Calculations on a Ge dangling bond (backed by three Ge) near the interface of Al2O3 on Ge(001) (0.7 Å into the Ge from interface 1, the upper (001) face of Ge against Al2O3, total charge 0, reaction: Ge• + H2O → Ge-OH + H) with HISS + transition-state theory with a kT/h prefactor (remark: one path at one site in one model; the released atom ends up bonded, not free; not checked against measurements) yield a decadic logarithm of the ZPVE-corrected rate constant of the reverse reaction in s⁻¹ at 125 °C of 4.3 and a decadic logarithm of the ZPVE-corrected rate constant of the reverse reaction in s⁻¹ at 400 °C of 8.0. Calculations on V_O near the orthorhombic Hf₀.₅Zr₀.₅O₂(100)/amorphous Al₂O₃ interface (0.7 Å into the amorphous Al2O3 from interface 1, total charge +2, reaction: H in the O vacancy + H on a nearby anion → the vacancy + H2) with HISS + transition-state theory with a kT/h prefactor (remark: one path at one site in one model; not checked against measurements) yield a decadic logarithm of the ZPVE-corrected rate constant of the reverse reaction in s⁻¹ at 125 °C of 10.0 and a decadic logarithm of the ZPVE-corrected rate constant of the reverse reaction in s⁻¹ at 400 °C of 11.4. Calculations on an O vacancy in the near-interface region of amorphous Al₂O₃ on (001)-oriented bixbyite In₂O₃ (1.2 Å into the amorphous Al2O3 from interface 1, total charge 0, reaction: the O vacancy + H2 → 2 H on its cations) with r2SCAN + transition-state theory with a kT/h prefactor (remark: one path at one site in one model; an end point may not be fully relaxed; not checked against measurements) yield a decadic logarithm of the ZPVE-corrected rate constant of the reverse reaction in s⁻¹ at 125 °C of 0.5 and a decadic logarithm of the ZPVE-corrected rate constant of the reverse reaction in s⁻¹ at 400 °C of 5.8. Calculations on a Si dangling bond (backed by two Ge and one Si) near the interface of HfO2/SiO2 on Si0.75Ge0.25(001) strained to Si (0.6 Å into the Si0.75Ge0.25 from interface 4, the lower (001) face of Si0.75Ge0.25 against SiO2, total charge 0, reaction: Si-H + HF → Si-F + H2) with HISS + transition-state theory with a kT/h prefactor (remark: one path at one site in one model; the products have a lower arrangement; not checked against measurements) yield a decadic logarithm of the ZPVE-corrected rate constant of the reverse reaction in s⁻¹ at 125 °C of -13.2 and a decadic logarithm of the ZPVE-corrected rate constant of the reverse reaction in s⁻¹ at 400 °C of -2.3. With HISS + transition-state theory with a kT/h prefactor, we obtain for Si dangling bond with mixed Ge/O/Si backbonding near the interface of a HfO₂/SiO₂ stack on Si₀.₅Ge₀.₅(001) pseudomorphic to Si (0.7 Å into the Si0.5Ge0.5 from interface 1, the upper (001) face of Si0.5Ge0.5 against SiO2, total charge 0, reaction: Si• + H2O → Si-OH + H) (remark: one path at one site in one model; the released atom ends up bonded, not free; the products have a lower arrangement; not checked against measurements) a decadic logarithm of the ZPVE-corrected rate constant of the reverse reaction in s⁻¹ at 125 °C of 0.7 and a decadic logarithm of the ZPVE-corrected rate constant of the reverse reaction in s⁻¹ at 400 °C of 5.9. With HISS + transition-state theory with a kT/h prefactor, we obtain for an O vacancy near the interface of amorphous SiO2 on amorphous InGaZnO4 (0.8 Å into the amorphous InGaZnO4 from interface 1, total charge +2, reaction: among the atoms of H in the O vacancy + H on a nearby anion, a step that breaks In-O, Zn-O, Zn-O, O-H and Si-H and forms Ga-O, In-O, Zn-O, O-H and Si-H) (remark: one path at one site in one model; a more direct path may be much lower; an end point may not be fully relaxed; may include a change elsewhere in the stack; more than one step, with one saddle converged; not checked against measurements) a decadic logarithm of the ZPVE-corrected rate constant of the reverse reaction in s⁻¹ at 125 °C of -0.2 and a decadic logarithm of the ZPVE-corrected rate constant of the reverse reaction in s⁻¹ at 400 °C of 5.4. With HISS + transition-state theory with a kT/h prefactor, we obtain for a regular Al-O bond near the interface of Al2O3 on cation-terminated In0.5Ga0.5As(001) (1.3 Å into the amorphous Al2O3 from interface 1, the upper cation-terminated (001) face of In0.5Ga0.5As against Al2O3, total charge 0, reaction: among the atoms of Al-O + H2, a step that breaks Ga-O, O-Al, O-Al and H-H and forms Ga-H, In-O and O-H) (remark: one path at one site in one model; a more direct path may be much lower; not checked against measurements) a decadic logarithm of the ZPVE-corrected rate constant of the reverse reaction in s⁻¹ at 125 °C of 0.7 and a decadic logarithm of the ZPVE-corrected rate constant of the reverse reaction in s⁻¹ at 400 °C of 5.9. With HISS + transition-state theory with a kT/h prefactor, we obtain for an O vacancy near the interface of amorphous HfO₂ on one-layer WS₂ (2.1 Å into the amorphous HfO2 from interface 1, total charge +1, reaction: H in the O vacancy → the vacancy + H on a nearby anion) (remark: one path at one site in one model; the products have a lower arrangement; not checked against measurements) a decadic logarithm of the ZPVE-corrected rate constant of the reverse reaction in s⁻¹ at 125 °C of 10.2 and a decadic logarithm of the ZPVE-corrected rate constant of the reverse reaction in s⁻¹ at 400 °C of 11.5.